Calculated properties

platinum [Fm$\bar{3}$m, #225], (111) cleavage through a layer of substitutional Si on Pt sites, 3.72 Si per nm² or 1 per 4 primitive cells of the plane, neutral cell, cut between atomic planes 2.27 Å apart / PBEsol on rescaled r2SCAN geometries (remark: not checked against measurements) / change in unrelaxed cleavage energy per Si atom with respect to the pristine crystal 0.19 eV / ideal cleavage strength (rigid separation, estimated at the opening where the r2SCAN stress peaks) 30.8 GPa / relative shift of the maximum traction from the pure-crystal value, estimated at the opening of maximum traction in r2SCAN 0.3 %
the reaction Al(CH3CH(CH2)CH3)2(CH2CHCH2)* → Al(CH3CH(CH2)CH3)2* + CH2CHCH2* on Al/Ni-terminated NiAl(110) / harmonic transition-state theory on optB88-vdW//rev-vdW-DF2 (remark: the same calculation in rev-vdW-DF2 missed its lab check on barriers) / log10(k$_f$/s⁻¹) at 200 °C 11.4 / log10(k$_f$/s⁻¹) at 300 °C 11.5 / log10(k$_f$/s⁻¹) at 400 °C 11.7 / log10 of the reverse rate constant in s⁻¹ at 300 °C, per site at unit coverages 7.2 / log₁₀ of the surface reaction probability per collision from the gas phase at 300 °C 0.0